{"compound": "ordered Ga₀.₅Al₀.₅N", "space_group": "P3m1, #156", "system": "density: 18, kelvin: 300, masses: electron 0.25 hole 2.75", "method": "the equilibrium of donors and electrons", "Fermi level position below the conduction band minimum at 300 K [eV]": 0.20, "degree of self-compensation of the dopant by native point defects [%]": 0.0}